{"formula": "YScN2", "sg": "Cmmm", "xc": "PBEsol", "average volume per atom [A^3/atom]": 12.8}